Hf2AuAl intermetallic (Amm2, orthorhombic) was studied in r²SCAN, where its Al-site V_zz equals 2.81 ×10²¹ V/m², its (V_xx − V_yy)/V_zz at the Al site equals 0.16, its magnitude of the Al quadrupole coupling constant equals 9.96 MHz and its highest NQR transition frequency for Al equals 2.97 MHz.

Within r²SCAN, La3ZnIn (Cmcm) is found to have a magnetisation μ_0M of 0.10 T and a spin polarisation at the Fermi level of 25 %.

Within r²SCAN, MnBe12 (I4/mmm) is found to have a compression modulus of 118 GPa.

Within r²SCAN, BaCaF4 (I41/amd) is found to have a shortest Ca–F distance of 2.43 Å and a shortest Ba–F distance of 2.63 Å.